Calculated properties

Within r2SCAN, Hg₂Cd₃Se₃Te₂ (space group R3m, no. 160) is found to have a mean atomic volume of 32 Å3/atom.
W₃TaS₂Se₄Te₂ (space group P3m1, no. 156) (ordered P3m1 structure with 4% unlike-atom pairs) was studied in HSE06+D3(BJ), where its density of states N(E) averaged over approximately EF ± 0.4 eV equals 0.193 states/eV per atom.
Within PBEsol, BaTiAs2O8 (space group P-3) is found to have a unit cell dimension a of 5.120 Å, a unit-cell parameter c of 7.595 Å, a theoretical density of 4.460 g/cc and a mean nearest-neighbour distance of 1.831 Å.
Within HSE06, CoAg₇ (space group Fm-3m, no. 225) (in the CoPd₇ lattice) (remark: doubtful) is found to have a compression modulus of 204 GPa.
Within HSE06, CoAgAl₆ (space group R-3, no. 148) is found to have a ΔEf of 0.2 eV per atom.
Within r2SCAN, a free-standing 2D crystal of HfSn₂Te₆ (remark: doubtful) is found to have a density of states N(E) averaged over approximately EF ± 0.2 eV of 0.326 states/eV per atom.
La₂Co₄SiGeN₂ (space group Amm2, no. 38) (spins antiparallel between neighbouring (010) planes) was studied in PBEsol, where its mean atomic volume equals 14 Å3/atom.
TaIr3Al2 (space group P4/mmm) was studied in PBEsol, where its ΔEf equals -0.8 eV per atom.